Ba₂CaB₂N₄ in R3̄m | HSE06 | calculated SOC-corrected band gap 3.26 eV
NaRu₁₁O₄₄(BrO₃) in P1 | HSE06 | calculated SOC-corrected band gap 1.20 eV
Cs₈PbSn₇I₈O₄₈ in P312 | r²SCANh | calculated SOC-corrected band gap 3.79 eV | crystallographic density D_x 4.87 g/cm3 | decomposition energy ΔE_d (compound minus competing phases) 47 meV atom⁻¹
TlCu₁₆Al₁₅Te₁₆S₁₆ in P1 | B3LYP | calculated SOC-corrected band gap 1.91 eV | crystallographic density D_x 4.50 g/cm3 | decomposition energy ΔE_d (compound minus competing phases) 59 meV atom⁻¹
Ca₆La₅AuGa₁₈O₆S₃₆ in P1 | HSE06 | calculated SOC-corrected band gap 1.88 eV | crystallographic density D_x 3.80 g/cm3 | decomposition energy ΔE_d (compound minus competing phases) 24 meV atom⁻¹
Cd8GaP15 in P1 | r²SCANh | calculated SOC-corrected band gap 0.97 eV | crystallographic density D_x 4.22 g/cm3 | decomposition energy ΔE_d (compound minus competing phases) 79 meV atom⁻¹
NaPb₂NdTi₄O₁₂ in Pm | HSE06 (remark: 4f levels left out) | calculated SOC-corrected band gap 3.34 eV
NaAgMgZnGa₂S₆ in C2 | HSE06 | calculated SOC-corrected band gap 2.79 eV | decomposition energy ΔE_d (compound minus competing phases) 51 meV atom⁻¹